tantalum vanadium nitride (Ta3V3N10) (space group Amm2, #38)
functional: LAK
remark: doubtful
effective mass of electrons: 1.00 m_0

Er2CF2 (space group P-3m1, #164)
functional: DFT (LDA)
net magnetization: 1.19 μB per atom

Pb4GeS4Se (space group R3m, #160)
functional: DFT-r2SCAN
atomic volume: 25.9 Å3/atom

K2TiBr4I2 (space group C2/m, #12), pressure: 1.5 GPa
functional: DD-r2SCANH
theoretical E_g^dir: 2.779 eV
median optical transition energy: 7.131 eV